rev-vdW-DF2 gives the reaction N2H4* + O* → NH2NH* + OH* on Ru(0001) precovered with 5.9 O per nm² (1.02 nm² cell) (remark: not checked against measurements) a reaction energy relative to isolated adsorbed species, without coadsorbate interactions of -0.24 eV.
rev-vdW-DF2 gives the reaction iPr-dad* → CH3CH(CH3)NCHCH* + CH3CH(CH3)N* on Si-terminated NiSi2(111) (iPr-dad: 1,4-diisopropyl-1,4-diazabutadiene) (remark: not checked against measurements) a reaction energy relative to isolated adsorbed species, without coadsorbate interactions of 0.41 eV.
optB88-vdW//rev-vdW-DF2 gives the reaction Mo((CH3)3CN)2(N(CH3)2)2(NH3)* → Mo((CH3)3CN)2(N(CH3)2)(NH3)* + N(CH3)2* on Mo/N-terminated β-Mo2N(001) (remark: this method puts whole depositions too far uphill; the program warned about an electronic state) a reaction energy relative to isolated adsorbed species, without coadsorbate interactions of -0.42 eV.
optB88-vdW//rev-vdW-DF2 predicts that the reaction RhO(EtCp)* → Rh(EtCp)* + O* on Rh(111) (remark: this method puts whole depositions too far uphill) has a reaction energy relative to isolated adsorbed species, without coadsorbate interactions of -0.25 eV.
rev-vdW-DF2 predicts that the CH3NC(CH3)NCH2* → CH2NC(CH3)NCH2* + H* step on the Ni-terminated δ-Ni2Si(100) slab (axes b < a < c) (remark: not checked against measurements) has a reaction energy relative to isolated adsorbed species, without coadsorbate interactions of 0.59 eV.
RPBE//rev-vdW-DF2 gives the reaction Mo(CH3)F5* + H* → MoF5* + CH4* on Mo(111) (remark: this method puts whole depositions too far uphill) a reaction energy relative to isolated adsorbed species, without coadsorbate interactions of -0.93 eV.
RPBE//rev-vdW-DF2 gives the reaction SiClI2* → SiI2* + Cl* on Si-terminated ZrSi2(021) (axes c < a < b) (remark: not checked against measurements) a reaction energy relative to isolated adsorbed species, without coadsorbate interactions of -0.75 eV.
HSE06-D3(BJ)//r2SCAN+rVV10 gives the ligand transfer F* + Hhfac → hfac* + HF, which hands hfac to the added Hf atom (originally bonded to 6 F) on (100) HfF4 with one additional HfF4 unit (1.52 nm² cell) (remark: not checked against measurements; the product has a lower form) a reaction energy from the separated reactants to the separated products of -0.11 eV and a desorption energy (E_des) of the gas-phase product of 0.38 eV.
rev-vdW-DF2//r2SCAN+rVV10 predicts that the reaction N-H* + SiMe3(NEt2) → N-SiMe3* + HNEt2 (SiMe3(NEt2) = (diethylamino)trimethylsilane) on amorphous Si3N4 surface with 4.3 NH2 nm⁻² and 4.3 NH nm⁻² (1.16 nm² cell) (remark: not checked against measurements; its edge-sharing tetrahedra may be unusually reactive; one patch of a glass that a learned potential made; the slab has a lower form) has a reaction energy before product desorption, relative to the separated reactants of -0.86 eV, a reaction energy from the separated reactants to the separated products of -0.29 eV, a ΔE, separated reactants → separated products, annealed surface of -0.45 eV and a product desorption energy of 0.57 eV.
optB88-vdW//rev-vdW-DF2 predicts that scission of surface-bound Ti(CH3)(NH3)Cl3 into surface-bound Ti(NH3)Cl3 and CH3 on the N/Ti termination of TiN(100) (remark: this method puts whole depositions too far uphill) has a reaction energy relative to isolated adsorbed species, without coadsorbate interactions of 0.66 eV.
RPBE//rev-vdW-DF2 predicts that the reaction CH2NH2* → CH2NH* + H* on Mo/Si-terminated tetragonal MoSi2(110) (remark: not checked against measurements) has a reaction energy relative to isolated adsorbed species, without coadsorbate interactions of -0.10 eV.
r2SCAN+rVV10//rev-vdW-DF2 predicts that the decomposition of surface-bound CHCF to surface-bound CCF and hydrogen adatom on Ir(111) (remark: not checked against measurements) has a reaction energy relative to isolated adsorbed species, without coadsorbate interactions of 0.73 eV.
r2SCAN+rVV10//rev-vdW-DF2 predicts that the reaction Al(Me-amd)(CH3)2* → Al(Me-amd)(CH3)* + CH3* on Al-terminated RuAl(100) (Me-amd: N,N'-dimethylacetamidinate) (remark: this method puts whole depositions too far uphill) has a reaction energy relative to isolated adsorbed species, without coadsorbate interactions of 0.48 eV.
r2SCAN+rVV10//rev-vdW-DF2 gives cyclo[C(CCH3)CCCHCH]_ads → cyclo[C(CCH2)CCCHCH]_ads + H_ads at the Ni/Si-terminated NiSi(111) surface (remark: not checked against measurements) a reaction energy relative to isolated adsorbed species, without coadsorbate interactions of 0.01 eV.
RPBE//r2SCAN+rVV10 gives the reaction GeH3* → GeH2* + H* (decomposition of an adsorbed fragment; the group's H moves to a surface Si atom that is two bonds from its site, and its Ge atom bonds to a surface Si atom that is bonded to its site) at the two atoms of one dimer (Si-GeH3 and Si-H) on otherwise clean Si(001)-2×1 under −3.0% in-plane strain (2.22 nm² cell) (remark: not checked against measurements; a bare dimer is flat rather than buckled in some state) a reaction energy for forming the product at the most favorable site found of -0.87 eV.
r2SCAN+rVV10//rev-vdW-DF2 gives the reaction C2H5* → CH3* + CH2* on Si-terminated IrSi(011) (axes b < a < c) (remark: not checked against measurements) a reaction energy relative to isolated adsorbed species, without coadsorbate interactions of -0.09 eV.
r2SCAN+rVV10 gives the reaction Hf(NMe2)4 → C8H23HfN4* + H* (by C-H scission; Hf(NMe2)4 = tetrakis(dimethylamido)hafnium) at a full inhibitor layer of aniline (bound by aniline → C6H6N* + H*; 4.5 per nm²) on bare C54-TiSi2(001) (1.57 nm² cell) (remark: not checked against measurements; the inhibitors move aside, over an unknown barrier; the slab has a lower form) a reaction energy before product desorption, relative to the separated reactants of 1.06 eV.
rev-vdW-DF2 gives the reaction Pt(CH3)2(CO)2* → Pt(CH2)(CH3)(CO)2* + H* on Si-terminated PtSi(011) (axes b < a < c) (remark: this method puts whole depositions too far uphill) a reaction energy relative to isolated adsorbed species, without coadsorbate interactions of -0.87 eV.
rev-vdW-DF2 gives scission of surface-bound Al(C2H5)3 into surface-bound Al(C2H5)2 and C2H5 on the Al/Ni termination of NiAl(110) (remark: this method puts whole depositions too far uphill) a reaction energy relative to isolated adsorbed species, without coadsorbate interactions of -0.11 eV.
RPBE//rev-vdW-DF2 gives the reaction Rh(PF3)4* → Rh(PF3)3* + PF3* on Al/Rh-terminated RhAl(110) (remark: this method puts whole depositions too far uphill) a reaction energy relative to isolated adsorbed species, without coadsorbate interactions of -2.27 eV.
rev-vdW-DF2 gives the elementary step SiCH3* + * → CH3* + Si* on θ-CuAl2(001) with Al termination (remark: not checked against measurements) a reaction energy relative to isolated adsorbed species, without coadsorbate interactions of -0.17 eV.
rev-vdW-DF2 predicts that the Al(CH3)2Cl2* + TiCl3* ⟶ Ti(CH3)Cl3* + Al(CH3)Cl2* step at the Al-terminated γ-TiAl (110) slab (remark: this method puts whole depositions too far uphill) has a reaction energy relative to isolated adsorbed species, without coadsorbate interactions of -0.64 eV.
r2SCAN+rVV10 predicts that the reaction SiHCl3 → SiHCl2* + Cl* on clean p(2×2)-reconstructed Si0.5Ge0.5(100) surface with asymmetric dimers (1.22 nm² cell) (remark: not checked against measurements; one random arrangement of the alloy) has a reaction energy before product desorption, relative to the separated reactants of -2.10 eV.
optB88-vdW//rev-vdW-DF2 gives surface decomposition of SiHF3* to SiHF2* + F* on the Si termination of Mo3Si(110) (remark: not checked against measurements) a reaction energy relative to isolated adsorbed species, without coadsorbate interactions of 0.00 eV.
rev-vdW-DF2//r2SCAN+rVV10 predicts that the etch step *Al + *NH2 + HCl(g) → *Al-Cl + NH3(g) (HCl turning NH2 into NH3) on NH2- and H-covered (10-10) face of AlN (one NH2 on each topmost aluminum, one H on each topmost nitrogen) (0.93 nm² cell) (remark: not checked against measurements) has a reaction energy from separated reactants to separated products of -0.85 eV and a reaction energy from separated reactants to separated products at the most favorable site found of -0.98 eV.
HSE06-D3(BJ)//r2SCAN+rVV10 predicts that the reaction SiHCl3 → SiHCl2* + Cl* (opening one of the surface's Si-O bonds) on dehydrated amorphous SiO2 with 1.4 free OH groups per nm² and strained, exposed Si atoms (1.45 nm² cell) (remark: not checked against measurements; one patch of a glass that a learned potential made; the slab has a lower form) has an energy change from isolated reactants to adsorbed products, surface annealed of -1.49 eV.
rev-vdW-DF2//r2SCAN+rVV10 gives the reaction HfCp(NMe2)3 → C11H22HfN3* + H* (by C-H scission; HfCp(NMe2)3 = (cyclopentadienyl)tris(dimethylamido)hafnium) at a full inhibitor layer of methanethiol (bound by MeSH → CH3S* + ½ H2; 8.1 per nm²), less one molecule per cell, on clean W(110) surface (1.48 nm² cell) (remark: not checked against measurements; a product has no bond to the surface, and might desorb; the reference layer relaxed to a lower form) a reaction energy before product desorption, relative to the separated reactants of 0.64 eV.
optB88-vdW//rev-vdW-DF2 predicts that the surface dissociation step CH4* + * → CH3* + H* on Al/Ir-terminated IrAl(110) (remark: not checked against measurements) has a reaction energy relative to isolated adsorbed species, without coadsorbate interactions of 0.00 eV.
RPBE//rev-vdW-DF2 predicts that W(CO)* → W* + CO* on Si-terminated WSi2(112) in its tetragonal structure (remark: this method puts whole depositions too far uphill) has a reaction energy relative to isolated adsorbed species, without coadsorbate interactions of 1.48 eV.
rev-vdW-DF2 gives the reaction Ta(NH3)Cl2* → Ta(HCl)(NH2)Cl* on N-terminated ε-TaN(10-11) (remark: this method puts whole depositions too far uphill) a reaction energy relative to isolated adsorbed species, without coadsorbate interactions of 1.26 eV.
optB88-vdW//r2SCAN+rVV10 predicts that the reaction HfCp(NMe2)3 → C11H22HfN3* + H* (by C-H scission; HfCp(NMe2)3 = (cyclopentadienyl)tris(dimethylamido)hafnium) at a full inhibitor layer of 2,2,6,6-tetramethyl-3,5-heptanedione (enol) (bound by Hthd → C11H19O2* + ½ H2; 1.3 per nm²) on clean Cu(111) surface (1.48 nm² cell) (remark: not checked against measurements; a product has no bond to the surface, and might desorb; the inhibitors move aside, over an unknown barrier) has a reaction energy before product desorption, relative to the separated reactants of -0.18 eV.
optB88-vdW//r2SCAN+rVV10 predicts that the reaction O-[C4H12NSi]* + Hf(OtBu)4 → O-Hf(OtBu)3* + [C4H12NSi]OtBu (Hf(OtBu)4 = tetrakis(tert-butoxo)hafnium) at a full inhibitor layer of bis(dimethylamino)dimethylsilane (bound by SiMe2(NMe2)2 + H* → SiC4H12N* + C2H7N; 1.7 per nm²) on amorphous HfO2 with 6.7 OH/nm² (1.19 nm² cell) (remark: not checked against measurements; one patch of a glass that a learned potential made; the separated products may be too high) has a reaction energy from the separated reactants to the separated products of -0.61 eV.